According to rev-vdW-DF2, a sheet of monoclinic ordered Sn0.5Ge0.5Se (P21/m) (2 ML) has an electron affinity (EA) of 4.13 eV. At the PBE+D3 level, the (100) surface of tetragonal SiO2 (I41/amd) (slab thickness = 7.0 Å) shows an electron affinity (EA) of 2.74 eV. When SiO2 (amorphous) is measured, the electron affinity is 0.9 eV (298 K). According to PBE, the (11-20) surface of rhombohedral In3Ga2P4As (R3m) (slab thickness = 8.2 Å) has an electron affinity (EA) of 3.92 eV. According to PBE, the (001) surface of orthorhombic CsI3 (Pnma) (slab thickness = 15.7 Å) has an electron affinity (EA) of 4.15 eV.